Calculations on Pb replacing Zn in tetragonal Zn₂SnO₄ in P4₁22 (Wyckoff position 4c, coordinated by 4 O at an average distance of 1.99 Å) with DD-RSH-CAM (remark: a further charge may be stable) yield an upper limit of the stable charge-state range of 2 e and a lowest stable defect charge state of 0.00 e. With r2SCAN+rVV10, we obtain for the etch step HBr(g) → Br (on 3 Co) + H (on 3 Co) (HBr breaking its H-Br bond) on clean Co(0001) surface (surface unit cell of 0.84 nm²) (remark: not checked against measurements) a reaction energy relative to the separated reactants of -2.55 eV.